Within DFT-HSE06, orthorhombic bismuth ferrite is found to have a mean AM spin splitting at the HSE06 level of 0.038 eV.
FeTi2O5 (Cmcm) was studied in a test of r²SCAN+U's magnetic order (no splitting calculated) (remark: not an altermagnet), where its mean AM spin splitting at the HSE06 level equals 0.000 eV.